DFT results

Ru7Al (space group Fm-3m) by GGA-PBEsol -> polycrystalline shear modulus in the Voigt-Reuss-Hill approximation 154.6 GPa, E_VRH 396.0 GPa, C11 449.1 GPa, C12 227.4 GPa, C44 193.2 GPa, Poisson's ratio (Hill) 0.281
Mg3ZnHf4Co6 (space group Pm) by PET-OMat-S (machine-learned potential) -> volume 16.0 Å³/atom
Ag2CuIn (space group P3m1), at 8 GPa by WC -> computed VBM–CBM gap 0.00 eV
MnIr4CuGe2 (space group P4/mmm) by PET-OMat-S (machine-learned potential) (remark: not the ground state) -> C44 76.81 GPa, max. Γ phonon freq. (computed cell) 260.1 1/cm, Poisson's ratio (Hill) 0.437, vL (polycrystal) 4.096 km s⁻¹, polycrystalline shear wave velocity 1.373 km s⁻¹, Debye temperature from elastic wave velocities 193.1 K
BaBi2 (space group Fd-3m) by HSE -> volume 36.3 Å³/atom
Ba3SrMg4 (space group P4/mmm), +1.5% axial strain in the [001] direction by HSE12s -> electronic density of states near the Fermi level (within about 0.2 eV) 0.748 states/eV per atom
LuInTe3 (space group Cmc21) by MACE-MPA-0+D3(BJ) (machine-learned potential) -> volume 34.1 Å³/atom
infinite-layer LaNiO2, at 15 GPa by HSEsol -> computed VBM–CBM gap 0.00 eV